Simulation summary

We ran harmonic transition-state theory on RPBE//rev-vdW-DF2 on the reaction Ru(acac)2(CO)2* + O* → Ru(acac)(CO)2* + CH3C(O)2CHC(CH3)O* on Ru(10-15) precovered with 5.9 O per nm² (1.69 nm² cell, acac: acetylacetonate) (remark: the layer rearranges into a higher form than its reference, and a lower one may exist; the barrier may be too high, as the path starts above the reactants' lowest state; the saddle has no imaginary mode on a rigid slab; the search may have missed a lower arrangement of the layer; DFT didn't follow the whole path; may be too fast, as any rise to the separated fragments isn't counted) and found that its log10 of the forward rate constant in s⁻¹ (200 °C, per site at unit coverages) is -16.4, its log10 of the forward rate constant in s⁻¹ (300 °C, per site at unit coverages) is -11.5 and its log10 of the forward rate constant in s⁻¹ (400 °C, per site at unit coverages) is -8.0.

When SiH2I2* → SiHI2* + H* on Si-terminated C54-TiSi2(111) with preadsorbed CH3CH(CH3)O at 4.4 nm⁻² (surface cell area 1.36 nm²) is calculated with harmonic transition-state theory on rev-vdW-DF2 (remark: this method missed its lab check on clean surfaces' barriers; the surface itself rearranges; the layer rearranges into a lower form than its reference; an adsorbed state may be short-lived; the layer has a lower arrangement that the search missed; counts from the reactant's rearranged layer; the top may be too high, as its layer is in a higher form than the reactant's; the search may have missed a lower arrangement of the layer), the log10 of the forward rate constant in s⁻¹ (200 °C) is -10.3, the log10 of the forward rate constant in s⁻¹ (300 °C) is -6.4 and the log10 of the forward rate constant in s⁻¹ (400 °C) is -3.6.

We ran harmonic transition-state theory on rev-vdW-DF2 on the surface reaction Ni(CH3N(CH2)CH2CH2N(CH3)CH3)Cl2(ads) → NiCl2(ads) + CH3N(CH2)CH2CH2N(CH3)CH3(ads) on NiAl(110) with mixed Al/Ni termination (remark: this method missed its lab check on barriers) and found that its log10 of the forward rate constant in s⁻¹ (200 °C) is 8.2, its log10 of the forward rate constant in s⁻¹ (300 °C) is 9.1, its log10 of the forward rate constant in s⁻¹ (400 °C) is 9.7 and its log10 of the backward rate constant in s⁻¹ (300 °C, per site at unit coverages) is 8.4.

We ran harmonic transition-state theory on RPBE//rev-vdW-DF2 on Ir–acac bond cleavage in Ir(acac)2 adsorbed on Ir(100) yielding surface-bound Ir(acac) and acac fragments (acac: acetylacetonate) (remark: the barrier may be far too high, as the path may not begin at the reactant's lowest pose) and found that its log10 of the forward rate constant in s⁻¹ (200 °C) is 4.5, its log10 of the forward rate constant in s⁻¹ (300 °C) is 6.0, its log10 of the forward rate constant in s⁻¹ (400 °C) is 7.0 and its log10 of the backward rate constant in s⁻¹ (300 °C, per site at unit coverages) is 3.7.

When the reaction cyclo[C(CH2CH3)(SiI3)CHCHCHCH]* → cyclo[C(CH2CH3)(SiI2)CHCHCHCH]* + I* on Co/Si-terminated CoSi2(110) is calculated with harmonic transition-state theory on rev-vdW-DF2 (remark: this method missed its lab check on barriers; further bonds break past the saddle), the log10 of the forward rate constant in s⁻¹ (200 °C) is 10.7, the log10 of the forward rate constant in s⁻¹ (300 °C) is 11.1, the log10 of the forward rate constant in s⁻¹ (400 °C) is 11.4, the log10 of the backward rate constant in s⁻¹ (300 °C, per site at unit coverages) is -4.4 and the log10 of the reaction probability per collision from the gas (300 °C) is 0.0.

We ran harmonic transition-state theory on r²SCAN+rVV10//rev-vdW-DF2 on the reaction Al(CH3CH(CH2)CH3)2(dmap)* → Al(CH3CH(CH2)CH3)2* + dmap* on Al/Cu-terminated η2-CuAl(001) (axes b < c < a) (dmap: 1-dimethylamino-2-propoxide) (remark: the same calculation in rev-vdW-DF2 missed its lab check on barriers; the barrier may be far too high, as the path may not begin at the reactant's lowest pose) and found that its log10 of the forward rate constant in s⁻¹ (200 °C) is -3.6, its log10 of the forward rate constant in s⁻¹ (300 °C) is -0.4, its log10 of the forward rate constant in s⁻¹ (400 °C) is 1.8, its log10 of the backward rate constant in s⁻¹ (300 °C, per site at unit coverages) is 3.5 and its log10 of the reaction probability per collision from the gas (300 °C) is 0.0.

We ran harmonic transition-state theory on optB88-vdW//rev-vdW-DF2 on the reaction HI* → H* + I* on Rh(111) precovered with 1.9 acac per nm² (1.57 nm² cell, acac: acetylacetonate) (remark: the same calculation in rev-vdW-DF2 missed its lab check on clean surfaces' barriers; the saddle is mainly another motion than the bond's breaking) and found that its log10 of the forward rate constant in s⁻¹ (200 °C) is 12.4, its log10 of the forward rate constant in s⁻¹ (300 °C) is 12.5, its log10 of the forward rate constant in s⁻¹ (400 °C) is 12.5 and its log10 of the backward rate constant in s⁻¹ (300 °C, per site at unit coverages) is -3.1.

When the elementary step Zn(C2H5)* → Zn* + C2H5* on the (111) surface of platinum is calculated with harmonic transition-state theory on r²SCAN+rVV10//rev-vdW-DF2 (remark: the same calculation in rev-vdW-DF2 missed its lab check on barriers; no saddle, as the path falls straight to the products), the log10 of the forward rate constant in s⁻¹ (200 °C) is 10.8, the log10 of the forward rate constant in s⁻¹ (300 °C) is 10.9, the log10 of the forward rate constant in s⁻¹ (400 °C) is 10.9 and the log10 of the backward rate constant in s⁻¹ (300 °C, per site at unit coverages) is 8.3.

We ran harmonic transition-state theory on optB88-vdW//rev-vdW-DF2 on AlH2(CH3O)* → AlH(CH3O)* + H* on D0₂₃-ZrAl3(110), Al-terminated (remark: the same calculation in rev-vdW-DF2 missed its lab check on barriers) and found that its log10 of the forward rate constant in s⁻¹ (200 °C) is 10.9, its log10 of the forward rate constant in s⁻¹ (300 °C) is 11.4, its log10 of the forward rate constant in s⁻¹ (400 °C) is 11.7, its log10 of the backward rate constant in s⁻¹ (300 °C, per site at unit coverages) is 12.1 and its log10 of the reaction probability per collision from the gas (300 °C) is 0.0.

We ran harmonic transition-state theory on rev-vdW-DF2 on the reaction MoH2Cp2* → MoHCp2* + H* on Mo(321) precovered with 10.8 NH per nm² (1.67 nm² cell) (remark: this method missed its lab check on clean surfaces' barriers; a pose with a barely broken bond is lower; an adsorbed state may be short-lived; no saddle, as the path falls straight to the products; may be too fast, as any rise to the separated fragments isn't counted) and found that its log10 of the forward rate constant in s⁻¹ (200 °C) is 11.3, its log10 of the forward rate constant in s⁻¹ (300 °C) is 11.3 and its log10 of the forward rate constant in s⁻¹ (400 °C) is 11.3.

We ran harmonic transition-state theory on r²SCAN+rVV10//rev-vdW-DF2 on the reaction MoOBr* → MoO* + Br* on Mo/Si-terminated tetragonal MoSi2(110) (remark: the same calculation in rev-vdW-DF2 missed its lab check on barriers) and found that its log10 of the forward rate constant in s⁻¹ (200 °C) is -7.4, its log10 of the forward rate constant in s⁻¹ (300 °C) is -3.9, its log10 of the forward rate constant in s⁻¹ (400 °C) is -1.5 and its log10 of the backward rate constant in s⁻¹ (300 °C, per site at unit coverages) is 7.7.

We ran harmonic transition-state theory on r²SCAN+rVV10//rev-vdW-DF2 on the reaction Ru(dmbd)(CO)3* → Ru(CH3C(CH2)C(CH2)CH2)(CO)3* + H* on Al-terminated RuAl(100) precovered with 14.9 Al per nm² (1.61 nm² cell, dmbd: 2,3-dimethylbutadiene) (remark: the same calculation in rev-vdW-DF2 missed its lab check on clean surfaces' barriers; the surface itself rearranges; an adsorbed state may be short-lived; the barrier may be far too high, as the path may not begin at the reactant's lowest pose; the layer is metastable; DFT didn't follow the whole path; may be too fast, as any rise to the separated fragments isn't counted) and found that its log10 of the forward rate constant in s⁻¹ (200 °C) is -1.7, its log10 of the forward rate constant in s⁻¹ (300 °C) is 0.8 and its log10 of the forward rate constant in s⁻¹ (400 °C) is 2.6.

We ran harmonic transition-state theory on r²SCAN+rVV10//rev-vdW-DF2 on the reaction Ni(CH3CH(CH3)NC(CH3)NC(CH3)CH3)* → Ni* + CH3CH(CH3)NC(CH3)NC(CH3)CH3* on Al-terminated Ni2Al3(10-11) (remark: the same calculation in rev-vdW-DF2 missed its lab check on barriers; the barrier may be far too high, as the top wasn't joined to the reactant; no saddle, as the path falls straight to the products) and found that its log10 of the forward rate constant in s⁻¹ (200 °C) is 8.6, its log10 of the forward rate constant in s⁻¹ (300 °C) is 9.2, its log10 of the forward rate constant in s⁻¹ (400 °C) is 9.6 and its log10 of the backward rate constant in s⁻¹ (300 °C, per site at unit coverages) is 9.9.

We ran harmonic transition-state theory on rev-vdW-DF2 on the reaction NH3* + Cl* → NH2* + HCl* on Si/Ti-terminated Ti5Si3(0001) (remark: this method missed its lab check on barriers; the program warned about an electronic state) and found that its log10 of the forward rate constant in s⁻¹ (200 °C, per site at unit coverages) is -10.0, its log10 of the forward rate constant in s⁻¹ (300 °C, per site at unit coverages) is -5.9, its log10 of the forward rate constant in s⁻¹ (400 °C, per site at unit coverages) is -3.0 and its log10 of the backward rate constant in s⁻¹ (300 °C, per site at unit coverages) is 9.5.

When the surface reaction SiH2Cl2(ads) → SiH2Cl(ads) + Cl(ads) on Ni/Si-terminated NiSi(111) initially covered with PF3 at 2.6 per nm² (surface cell area 1.16 nm²) is calculated with harmonic transition-state theory on r²SCAN+rVV10//rev-vdW-DF2 (remark: the same calculation in rev-vdW-DF2 missed its lab check on clean surfaces' barriers; the saddle is mainly another motion than the bond's breaking), the log10 of the forward rate constant in s⁻¹ (200 °C) is 6.2, the log10 of the forward rate constant in s⁻¹ (300 °C) is 7.2, the log10 of the forward rate constant in s⁻¹ (400 °C) is 7.9, the log10 of the backward rate constant in s⁻¹ (300 °C, per site at unit coverages) is -6.3 and the log10 of the reaction probability per collision from the gas (300 °C, if the layer doesn't block it) is -5.6.

We ran harmonic transition-state theory on rev-vdW-DF2 on the reaction Hf(CH3O)(MeCp)2(CH3)* + H* → Hf(MeCp)2(CH3)* + CH3OH* on Si-terminated HfSi(210) (axes b < c < a) (remark: this method missed its lab check on barriers) and found that its log10 of the forward rate constant in s⁻¹ (200 °C, per site at unit coverages) is -4.6, its log10 of the forward rate constant in s⁻¹ (300 °C, per site at unit coverages) is -1.5, its log10 of the forward rate constant in s⁻¹ (400 °C, per site at unit coverages) is 0.7 and its log10 of the backward rate constant in s⁻¹ (300 °C, per site at unit coverages) is 1.2.

When the reaction Al(CH3CH(CH2)CH3)(hfac)* → Al(CH3CH(CH2)CH3)* + hfac* on Al/Cu-terminated θ-CuAl2(101) (hfac: hexafluoroacetylacetonate) is calculated with harmonic transition-state theory on RPBE//rev-vdW-DF2 (remark: the saddle has no imaginary mode on a rigid slab), the log10 of the forward rate constant in s⁻¹ (200 °C) is 0.5, the log10 of the forward rate constant in s⁻¹ (300 °C) is 2.8 and the log10 of the forward rate constant in s⁻¹ (400 °C) is 4.5.

We ran harmonic transition-state theory on optB88-vdW//rev-vdW-DF2 on the reaction SiBrCl* → SiBr* + Cl* on Sc/Si-terminated ScSi(010) (axes c < a < b) (remark: the same calculation in rev-vdW-DF2 missed its lab check on barriers; the barrier may be far too high, as the path may not begin at the reactant's lowest pose; the saddle is mainly another motion than the bond's breaking) and found that its log10 of the forward rate constant in s⁻¹ (200 °C) is 5.7, its log10 of the forward rate constant in s⁻¹ (300 °C) is 6.9 and its log10 of the forward rate constant in s⁻¹ (400 °C) is 7.7.

We ran harmonic transition-state theory on r²SCAN+rVV10//rev-vdW-DF2 on the surface reaction AlHI* → AlI* + H* on the Al-terminated γ-TiAl(110) surface (remark: the same calculation in rev-vdW-DF2 missed its lab check on barriers; no saddle, as the path falls straight to the products; the slab's lower magnetic state isn't used) and found that its log10 of the forward rate constant in s⁻¹ (200 °C) is 10.8, its log10 of the forward rate constant in s⁻¹ (300 °C) is 11.1, its log10 of the forward rate constant in s⁻¹ (400 °C) is 11.3 and its log10 of the backward rate constant in s⁻¹ (300 °C, per site at unit coverages) is 6.1.

When BH2N(C(CH3)(NCH3))(CH3)* → BHN(C(CH3)(NCH3))(CH3)* + H* on the Co(0001) surface is calculated with harmonic transition-state theory on optB88-vdW//rev-vdW-DF2 (remark: the same calculation in rev-vdW-DF2 missed its lab check on barriers; a lower, chelated state may have been missed), the log10 of the forward rate constant in s⁻¹ (200 °C) is 10.1, the log10 of the forward rate constant in s⁻¹ (300 °C) is 10.6 and the log10 of the forward rate constant in s⁻¹ (400 °C) is 11.0.

We ran harmonic transition-state theory on rev-vdW-DF2 on the reaction Al(CH3)(Cp)* → Al(Cp)* + CH3* on Al/Rh-terminated RhAl(110) (remark: this method missed its lab check on barriers; an adsorbate's ring lies on the surface, and has nearly left its metal) and found that its log10 of the forward rate constant in s⁻¹ (200 °C) is 1.0, its log10 of the forward rate constant in s⁻¹ (300 °C) is 3.3 and its log10 of the forward rate constant in s⁻¹ (400 °C) is 4.9.